Within r²SCAN, Ti at a Σ3(110) twist GB in bcc Mo (one solute atom per 0.84 nm²) (remark: only its sign was checked against measurements) is found to have a Rice-Wang strengthening energy per solute atom (positive = strengthening, negative = embrittling), solute in its most stable site on either fracture surface of -0.20 eV and a ΔW_sep per unit area with the solute on its preferred fracture surface, at the most stable site of -0.04 J/m2.
Within RPBE, grain-boundary O in fcc Cu (Σ27 symmetric tilt, (115) plane, [11̄0] axis) (one solute atom per 1.00 nm²) (remark: only its sign in r2SCAN was checked against measurements) is found to have a Rice-Wang strengthening energy per solute atom (positive = strengthening, negative = embrittling), solute in its most stable site on either fracture surface of -1.41 eV.
Within RPBE, N impurity at the Σ7 (321)[1̄11] symmetric tilt grain boundary of face-centered cubic Ir (one solute atom per 0.83 nm²) (remark: only its sign in r2SCAN was checked against measurements) is found to have a Rice-Wang strengthening energy per solute atom (positive = strengthening, negative = embrittling), solute in its most stable site on either fracture surface of -2.21 eV.
Within RPBE, zirconium at the (101̄2)[12̄10] symmetric tilt grain boundary in hcp ruthenium (one solute atom per 0.69 nm²) (remark: only its sign in r2SCAN was checked against measurements) is found to have a Rice-Wang strengthening energy per solute atom (positive = strengthening, negative = embrittling), solute left at its as-cleaved site of -0.13 eV.